Simulation summary

formula	case	functional	remark	result
In-Ga-O in the amorphous phase (In:Ga at. ratio 1:5)	O atom (bonded to 1 In and 2 Ga; 3.22 Å from the defect) at interstitial H (charge -1; as a hydroxyl; nearest metals Ga at 2.5 Å, Ga at 2.5 Å, Ga at 2.6 Å, Ga at 2.6 Å and Ga at 2.9 Å)	HSE06 on r²SCAN geometries	such values missed their lab check; a learned potential made the glass; metals trap two of the electrons, and in HSE06 such forms are almost never as stable as charge +1; includes a lasting rearrangement of the glass	¹⁷O C_Q 4.97 MHz
non-crystalline In–Ga–Zn oxide with [In]:[Ga]:[Zn] = 2:1:2	O atom (bonded to 1 In and 2 Ga; 3.67 Å from the defect) at interstitial H (charge -1; as a hydroxyl; nearest metals In at 2.6 Å, In at 2.7 Å, Ga at 2.7 Å, In at 2.8 Å and In at 3.0 Å)	LAK on r²SCAN geometries	such values missed their lab check; a learned potential made the glass; it may ionize in a larger cell; metals trap two of the electrons, and in HSE06 such forms are almost never as stable as charge +1; includes a lasting rearrangement of the glass	¹⁷O C_Q 4.91 MHz
Ga-Zn-O in the amorphous phase (Ga:Zn at. ratio 1:5)	O atom (bonded to 1 Ga and 3 Zn at 1.83 to 2.04 Å), undefected host, quenched structure no. 6	r²SCAN with semicore states	such values missed their lab check; a learned potential made the glass	¹⁷O C_Q 2.76 MHz
non-crystalline InGaZnO₄ formed by cooling at 3 kelvin per picosecond	O atom (bonded to 2 In, 1 Ga and 1 Zn; 2.99 Å from the defect) at an O vacancy (charge +2; the missing O was bonded to 2 In and 1 Ga; nearest metals In at 2.0 Å, Ga at 2.1 Å, Ga at 2.5 Å, In at 2.7 Å and Ga at 3.3 Å)	LAK on r²SCAN geometries	such values missed their lab check; a learned potential made the glass	¹⁷O C_Q -2.25 MHz
In-Zn-O in the amorphous phase (In:Zn at. ratio 2:1)	O atom (bonded to 2 In and 2 Zn; 2.72 Å from the defect) at interstitial H (charge -1; as H on metal; nearest metals Zn at 1.7 Å, In at 1.9 Å, In at 2.7 Å, In at 3.1 Å and In at 3.2 Å)	LAK on r²SCAN geometries	such values missed their lab check; a learned potential made the glass; usually not the lowest form at this charge	¹⁷O C_Q -2.58 MHz
non-crystalline In–Ga–Zn oxide with [In]:[Ga]:[Zn] = 1:1:4	O atom (bonded to 1 In, 2 Ga and 1 Zn; 3.44 Å from the defect) at interstitial H (charge +1; as a hydroxyl; nearest metals Zn at 2.4 Å, Ga at 2.4 Å, Zn at 2.6 Å, In at 2.7 Å and Ga at 2.8 Å)	HSE06 on r²SCAN geometries	such values missed their lab check; a learned potential made the glass; includes a lasting rearrangement of the glass	¹⁷O C_Q 2.18 MHz
amorphous In-Ga-Zn oxide (In:Ga:Zn = 2:3:1)	O atom (bonded to 2 In and 2 Ga; to 1 In and 2 Ga without the defect; 3.37 Å from the defect) at an O vacancy (charge +2; the missing O was bonded to 1 In and 2 Ga; nearest metals Ga at 1.9 Å, In at 2.0 Å, Ga at 2.2 Å, In at 2.9 Å and Ga at 3.6 Å)	r2SCAN meta-GGA	such values missed their lab check; a learned potential made the glass; includes a lasting rearrangement of the glass	¹⁷O C_Q -2.68 MHz; EFG asymmetry parameter η 0.75
In-Ga-O in the amorphous phase (In:Ga at. ratio 3:1)	O atom (bonded to 1 In and 2 Ga; 2.35 Å from the defect) at an O vacancy holding two H (charge +2; as one H on metal and a hydroxyl; the missing O was bonded to 2 In and 2 Ga; nearest metals Ga at 1.8 Å, In at 2.4 Å, Ga at 2.4 Å, In at 2.4 Å and Ga at 3.4 Å)	LAK on r²SCAN geometries	such values missed their lab check; a learned potential made the glass; the sign means little, as η is near 1	¹⁷O C_Q -5.59 MHz
In-Zn-O in the amorphous phase (In:Zn at. ratio 1:1)	O atom (bonded to 4 In at 2.12 to 2.22 Å), undefected host, quenched structure no. 6	r²SCAN with semicore states	such values missed their lab check; a learned potential made the glass	¹⁷O C_Q -1.87 MHz
non-crystalline In–Ga–Zn oxide with [In]:[Ga]:[Zn] = 1:2:1	O atom (bonded to 1 In and 3 Ga; 3.15 Å from the defect) at interstitial H (charge +1; as a hydroxyl; nearest metals Ga at 2.3 Å, In at 2.6 Å, Ga at 2.8 Å, Ga at 2.8 Å and Ga at 2.9 Å)	r2SCAN meta-GGA	such values missed their lab check; a learned potential made the glass	¹⁷O C_Q 2.41 MHz; EFG asymmetry parameter η 0.45
amorphous In2O3	O atom (bonded to 4 In; 2.31 Å from the defect) at interstitial H (charge +1; as a hydroxyl; nearest metals In at 2.4 Å, In at 2.4 Å, In at 2.5 Å, In at 2.7 Å and In at 3.5 Å)	LAK on r²SCAN geometries	such values missed their lab check; a learned potential made the glass; the structure isn't a minimum in HSE06; the sign means little, as η is near 1	¹⁷O C_Q -1.61 MHz
Ga-Zn-O in the amorphous phase (Ga:Zn at. ratio 2:1)	O atom (bonded to 2 Ga and 1 Zn; 3.59 Å from the defect) at an O vacancy (charge 0; the missing O was bonded to 2 Ga and 2 Zn; nearest metals Ga at 1.6 Å, Ga at 1.8 Å, Zn at 2.5 Å, Zn at 2.6 Å and Zn at 2.8 Å)	LAK on r²SCAN geometries	such values missed their lab check; a learned potential made the glass	¹⁷O C_Q 3.96 MHz
amorphous In-Ga-Zn oxide (In:Ga:Zn = 1:4:1)	O atom (bonded to 1 In, 2 Ga and 1 Zn; 3.81 Å from the defect) at interstitial H (charge +1; as a hydroxyl; nearest metals Ga at 2.5 Å, Ga at 2.6 Å, Ga at 2.6 Å, Ga at 3.1 Å and Ga at 3.2 Å)	LAK on r²SCAN geometries	such values missed their lab check; a learned potential made the glass	¹⁷O C_Q 2.27 MHz
Ga-Zn-O in the amorphous phase (Ga:Zn at. ratio 1:2)	O atom (bonded to 1 Ga and 2 Zn; 3.73 Å from the defect) at an O vacancy (charge +2; the missing O was bonded to 1 Ga and 2 Zn; nearest metals Zn at 2.0 Å, Ga at 2.0 Å, Zn at 2.2 Å, Ga at 3.2 Å and Zn at 3.2 Å)	r2SCAN meta-GGA	such values missed their lab check; a learned potential made the glass; includes a lasting rearrangement of the glass	¹⁷O C_Q 5.39 MHz; EFG asymmetry parameter η 0.07
In-Ga-O in the amorphous phase (In:Ga at. ratio 1:1)	O atom (bonded to 3 Ga; 3.26 Å from the defect) at an O vacancy (charge 0; the missing O was bonded to 3 Ga; nearest metals Ga at 1.4 Å, Ga at 1.9 Å, Ga at 2.3 Å, In at 3.4 Å and Ga at 3.7 Å)	LAK on r²SCAN geometries	such values missed their lab check; a learned potential made the glass	¹⁷O C_Q 3.80 MHz
amorphous Ga-Zn oxide (Ga:Zn = 1:1)	O atom (bonded to 2 Ga and 2 Zn at 1.88 to 2.16 Å), defect-free, quenched sample 3	r²SCAN with semicore states	such values missed their lab check; a learned potential made the glass	¹⁷O C_Q 2.03 MHz
In-Ga-O in the amorphous phase (In:Ga at. ratio 1:2)	O atom (bonded to 2 In and 1 Ga at 1.86 to 2.14 Å), undefected host, quenched structure no. 8	LAK on r²SCAN geometries	such values missed their lab check; a learned potential made the glass	¹⁷O C_Q 5.58 MHz
non-crystalline In–Ga–Zn oxide with [In]:[Ga]:[Zn] = 5:1:3	O atom (bonded to 4 In; 3.62 Å from the defect) at interstitial H (charge +1; as a hydroxyl; nearest metals Zn at 2.6 Å, In at 2.6 Å, In at 2.7 Å, In at 2.7 Å and In at 2.8 Å)	r2SCAN meta-GGA	such values missed their lab check; a learned potential made the glass	¹⁷O C_Q 3.62 MHz; EFG asymmetry parameter η 0.58
non-crystalline In–Ga–Zn oxide with [In]:[Ga]:[Zn] = 3:2:1	O atom (bonded to 1 In and 2 Ga; 3.05 Å from the defect) at an O vacancy (charge +2; the missing O was bonded to 2 In, 1 Ga and 1 Zn; nearest metals In at 2.5 Å, Zn at 2.5 Å, In at 2.6 Å, Ga at 3.1 Å and Ga at 3.1 Å)	HSE06 on r²SCAN geometries	such values missed their lab check; a learned potential made the glass	¹⁷O C_Q 5.44 MHz
non-crystalline In–Ga–Zn oxide with [In]:[Ga]:[Zn] = 3:1:1	O atom (bonded to 2 In and 1 Ga; 2.67 Å from the defect) at an O vacancy with one H 2.9 Å away (charge -1; as H on metal; the missing O was bonded to 2 In, 1 Ga and 1 Zn; the metals nearest to the vacant site are Ga at 1.4 Å, In at 2.0 Å, In at 2.2 Å, Zn at 2.4 Å and Ga at 3.2 Å)	LAK on r²SCAN geometries	such values missed their lab check; a learned potential made the glass; the structure isn't a minimum in HSE06; it may ionize in a larger cell; metals trap two of the electrons, and in HSE06 such forms are almost never as stable as charge +1	¹⁷O C_Q 2.40 MHz
In-Zn-O in the amorphous phase (In:Zn at. ratio 1:3)	O atom (bonded to 1 In and 3 Zn at 1.94 to 2.15 Å), undefected host, quenched structure no. 7	LAK on r²SCAN geometries	such values missed their lab check; a learned potential made the glass	¹⁷O C_Q -1.52 MHz
amorphous In-Ga-Zn oxide (In:Ga:Zn = 5:1:6)	O atom (bonded to 3 In and 1 Zn at 1.96 to 2.22 Å), defect-free, quenched sample 7	LAK on r²SCAN geometries	such values missed their lab check; a learned potential made the glass	¹⁷O C_Q 3.27 MHz
In-Zn-O in the amorphous phase (In:Zn at. ratio 5:1)	O atom (bonded to 2 In and 2 Zn; 2.91 Å from the defect) at an O vacancy holding two H (charge 0; as two H on metals; the missing O was bonded to 2 In and 1 Zn; nearest metals Zn at 1.9 Å, In at 2.2 Å, In at 2.4 Å, Zn at 3.2 Å and In at 3.4 Å)	LAK on r²SCAN geometries	such values missed their lab check; a learned potential made the glass; the structure isn't a minimum in HSE06; the sign means little, as η is near 1	¹⁷O C_Q 3.00 MHz
non-crystalline In–Ga–Zn oxide with [In]:[Ga]:[Zn] = 1:3:6	O atom (bonded to 1 Ga and 3 Zn; 3.48 Å from the defect) at an O vacancy holding one H (charge -1; as H on metal; the missing O was bonded to 4 Zn; nearest metals Zn at 1.6 Å, Zn at 1.8 Å, Zn at 1.8 Å, Zn at 2.3 Å and Zn at 3.1 Å)	HSE06 on r²SCAN geometries	such values missed their lab check; a learned potential made the glass; metals trap two of the electrons, and in HSE06 such forms are almost never as stable as charge +1; the sign means little, as η is near 1	¹⁷O C_Q 1.87 MHz
amorphous Ga₂O₃ (a-Ga₂O₃)	O atom (bonded to 3 Ga; 2.80 Å from the defect) at an O vacancy (charge +2; the missing O was bonded to 3 Ga; nearest metals Ga at 2.1 Å, Ga at 2.2 Å, Ga at 3.0 Å, Ga at 3.1 Å and Ga at 3.3 Å)	r2SCAN meta-GGA	such values missed their lab check; a learned potential made the glass	¹⁷O C_Q 6.57 MHz; EFG asymmetry parameter η 0.51
Ga-Zn-O in the amorphous phase (Ga:Zn at. ratio 5:1)	O atom (of a hydroxyl; neighbours Ga at 1.96 Å (which has 5 O), Ga at 1.97 Å (5 O); H at 0.974 Å; 0.97 Å from the defect) at interstitial H (charge -1; as a hydroxyl; nearest metals Ga at 2.4 Å, Ga at 2.5 Å, Ga at 2.5 Å, Ga at 2.7 Å and Ga at 2.9 Å)	r2SCAN meta-GGA	such values missed their lab check; a learned potential made the glass; metals trap two of the electrons; includes a lasting rearrangement of the glass	¹⁷O C_Q -6.42 MHz; EFG asymmetry parameter η 0.82
non-crystalline In–Ga–Zn oxide with [In]:[Ga]:[Zn] = 1:1:2	O atom (bonded to 1 Ga and 3 Zn; 3.55 Å from the defect) at two interstitial H from a split H2 (charge 0; as one H on metal and a hydroxyl; the metals nearest to either H are Zn at 1.6 Å, Zn at 2.5 Å, In at 2.6 Å, In at 2.6 Å and In at 2.8 Å)	HSE06 on r²SCAN geometries	such values missed their lab check; a learned potential made the glass; the sign means little, as η is near 1	¹⁷O C_Q 1.13 MHz
In-Zn-O in the amorphous phase (In:Zn at. ratio 1:5)	O atom (bonded to 1 In and 3 Zn; to 2 In and 2 Zn without the defect; 3.94 Å from the defect) at interstitial H (charge -1; as H on metal; nearest metals Zn at 1.7 Å, In at 1.9 Å, In at 2.8 Å, Zn at 2.8 Å and Zn at 2.9 Å)	HSE06 on r²SCAN geometries	such values missed their lab check; a learned potential made the glass; usually not the lowest form at this charge	¹⁷O C_Q -1.26 MHz
amorphous In-Ga-Zn oxide (In:Ga:Zn = 2:1:1)	O atom (bonded to 1 In, 1 Ga and 1 Zn; 2.67 Å from the defect) at interstitial H (charge -1; as a hydroxyl; nearest metals Ga at 2.4 Å, In at 2.5 Å, Ga at 2.7 Å, Zn at 2.7 Å and In at 2.7 Å)	r2SCAN meta-GGA	such values missed their lab check; a learned potential made the glass; metals trap two of the electrons, and in HSE06 such forms are almost never as stable as charge +1; includes a lasting rearrangement of the glass	¹⁷O C_Q 5.48 MHz; EFG asymmetry parameter η 0.33
non-crystalline In–Ga–Zn oxide with [In]:[Ga]:[Zn] = 2:1:3	O atom (bonded to 1 In, 1 Ga and 2 Zn at 1.84 to 2.15 Å), undefected host, quenched structure no. 7	LAK on r²SCAN geometries	such values missed their lab check; a learned potential made the glass	¹⁷O C_Q -2.31 MHz
In-Ga-O in the amorphous phase (In:Ga at. ratio 2:1)	O atom (bonded to 1 In and 2 Ga; 2.61 Å from the defect) at an O vacancy (charge +2; the missing O was bonded to 4 In; nearest metals In at 2.2 Å, In at 2.4 Å, In at 2.6 Å, In at 2.7 Å and In at 3.5 Å)	HSE06 on r²SCAN geometries	such values missed their lab check; a learned potential made the glass	¹⁷O C_Q 4.40 MHz
In-Zn-O in the amorphous phase (In:Zn at. ratio 1:2)	O atom (bonded to 2 In and 1 Zn; to 2 In and 2 Zn without the defect; 2.74 Å from the defect) at an O vacancy with one H 2.6 Å away (charge -1; as H on metal; the missing O was bonded to 2 In and 1 Zn; the metals nearest to the vacant site are Zn at 1.7 Å, In at 1.7 Å, In at 1.9 Å, In at 3.2 Å and Zn at 3.7 Å)	HSE06 on r²SCAN geometries	such values missed their lab check; a learned potential made the glass; metals trap two of the electrons, and in HSE06 such forms are almost never as stable as charge +1	¹⁷O C_Q 4.92 MHz